Computed values

PET-OMat-S (machine-learned potential) run on CrMn2Ni(110) (Fm-3m), t_film = 4.0 Å finished: surface energy γ = 2.06 J m-2
DFT-r2SCAN run on ScAgZrS4 (Imma), neutral S vacancy (next to 1 Ag, 1 Sc and 2 Zr), 28-atom cell finished: average nearest-neighbor outward relaxation at the defect site = -0.427 Å, largest displacement of a host atom = 1.841 Å